Calculated properties

BiPu3H3 in Pm-3n | DFT-r2SCAN | volume-normalized absorption cross section of a small nanosphere in water (400–700 nm): 12 μm²/μm³ | volume-normalized absorption cross section of a small nanosphere in water (700–1350 nm): 8.4 μm²/μm³
Sn2In9Sr3 in Immm | DFT-r2SCAN | volume-normalized absorption cross section of a small nanosphere in water (400–700 nm): 12 μm²/μm³ | volume-normalized absorption cross section of a small nanosphere in water (700–1350 nm): 4.0 μm²/μm³
Ni4NaP3 in P4/mmm | DFT-r2SCAN | volume-normalized absorption cross section of a small nanosphere in water (400–700 nm): 24 μm²/μm³ | volume-normalized absorption cross section of a small nanosphere in water (700–1350 nm): 6.3 μm²/μm³
RhNi2Sr in R3m | DFT-r2SCAN | volume-normalized absorption cross section of a small nanosphere in water (400–700 nm): 16 μm²/μm³ | volume-normalized absorption cross section of a small nanosphere in water (700–1350 nm): 3.5 μm²/μm³
ScCeSb in I4/mmm | r2SCAN+rVV10 | volume-normalized absorption cross section of a small nanosphere in water (400–700 nm): 12 μm²/μm³ | volume-normalized absorption cross section of a small nanosphere in water (700–1350 nm): 8.6 μm²/μm³
PtGe in P63/mmc | DFT-r2SCAN | volume-normalized absorption cross section of a small nanosphere in water (400–700 nm): 17 μm²/μm³ | volume-normalized absorption cross section of a small nanosphere in water (700–1350 nm): 7.0 μm²/μm³
BaZrBi2 in R-3m | r2SCAN+rVV10 | volume-normalized absorption cross section of a small nanosphere in water (400–700 nm): 14 μm²/μm³ | volume-normalized absorption cross section of a small nanosphere in water (700–1350 nm): 6.5 μm²/μm³
PaLi6O6 in R-3m | DFT-r2SCAN | volume-normalized absorption cross section of a small nanosphere in water (400–700 nm): 8.0 μm²/μm³ | volume-normalized absorption cross section of a small nanosphere in water (700–1350 nm): 8.5 μm²/μm³
In2AuMg4 in I4/mmm | DFT-r2SCAN | volume-normalized absorption cross section of a small nanosphere in water (400–700 nm): 9.9 μm²/μm³ | volume-normalized absorption cross section of a small nanosphere in water (700–1350 nm): 2.2 μm²/μm³
Sn2Mg5Si2 in Cmce | DFT-r2SCAN | volume-normalized absorption cross section of a small nanosphere in water (400–700 nm): 9.7 μm²/μm³ | volume-normalized absorption cross section of a small nanosphere in water (700–1350 nm): 3.6 μm²/μm³
NiLaSi in P-6m2 | DFT-r2SCAN | volume-normalized absorption cross section of a small nanosphere in water (400–700 nm): 23 μm²/μm³ | volume-normalized absorption cross section of a small nanosphere in water (700–1350 nm): 5.0 μm²/μm³
Pt5Y in Cmmm | DFT-r2SCAN | volume-normalized absorption cross section of a small nanosphere in water (400–700 nm): 14 μm²/μm³ | volume-normalized absorption cross section of a small nanosphere in water (700–1350 nm): 4.5 μm²/μm³
ordered SnAs0.8P0.2 in I4/mmm | DFT-r2SCAN | volume-normalized absorption cross section of a small nanosphere in water (400–700 nm): 7.0 μm²/μm³ | volume-normalized absorption cross section of a small nanosphere in water (700–1350 nm): 4.6 μm²/μm³
SrLaAuGe in F-43m | DFT-r2SCAN | volume-normalized absorption cross section of a small nanosphere in water (400–700 nm): 20 μm²/μm³ | volume-normalized absorption cross section of a small nanosphere in water (700–1350 nm): 5.7 μm²/μm³
Al8MgY3 in R3m | DFT-r2SCAN | volume-normalized absorption cross section of a small nanosphere in water (400–700 nm): 11 μm²/μm³ | volume-normalized absorption cross section of a small nanosphere in water (700–1350 nm): 4.4 μm²/μm³
Ga2Cu3Ba in C2/m | DFT-r2SCAN | volume-normalized absorption cross section of a small nanosphere in water (400–700 nm): 25 μm²/μm³ | volume-normalized absorption cross section of a small nanosphere in water (700–1350 nm): 4.5 μm²/μm³
ordered HgTe0.5S0.5 in R3m | r2SCAN+rVV10 | volume-normalized absorption cross section of a small nanosphere in water (400–700 nm): 12 μm²/μm³ | volume-normalized absorption cross section of a small nanosphere in water (700–1350 nm): 2.5 μm²/μm³
Hf4Pd7Ga6 in Im-3m | DFT-r2SCAN | volume-normalized absorption cross section of a small nanosphere in water (400–700 nm): 15 μm²/μm³ | volume-normalized absorption cross section of a small nanosphere in water (700–1350 nm): 5.1 μm²/μm³
Al4PdIrCa2 in Amm2 | DFT-r2SCAN | volume-normalized absorption cross section of a small nanosphere in water (400–700 nm): 25 μm²/μm³ | volume-normalized absorption cross section of a small nanosphere in water (700–1350 nm): 5.7 μm²/μm³
InPd2Hf2 in P4/mbm | DFT-r2SCAN | volume-normalized absorption cross section of a small nanosphere in water (400–700 nm): 15 μm²/μm³ | volume-normalized absorption cross section of a small nanosphere in water (700–1350 nm): 4.3 μm²/μm³
PtRh in R-3m | DFT-r2SCAN | volume-normalized absorption cross section of a small nanosphere in water (400–700 nm): 7.4 μm²/μm³ | volume-normalized absorption cross section of a small nanosphere in water (700–1350 nm): 1.5 μm²/μm³
Ca3PtGa3Ge2 in P-62m | DFT-r2SCAN | volume-normalized absorption cross section of a small nanosphere in water (400–700 nm): 15 μm²/μm³ | volume-normalized absorption cross section of a small nanosphere in water (700–1350 nm): 3.6 μm²/μm³
C14 Laves phase Re2Er | DFT-r2SCAN | volume-normalized absorption cross section of a small nanosphere in water (400–700 nm): 13 μm²/μm³ | volume-normalized absorption cross section of a small nanosphere in water (700–1350 nm): 3.3 μm²/μm³
Fe2CaSi2 in I4/mmm | DFT-r2SCAN | volume-normalized absorption cross section of a small nanosphere in water (400–700 nm): 16 μm²/μm³ | volume-normalized absorption cross section of a small nanosphere in water (700–1350 nm): 5.2 μm²/μm³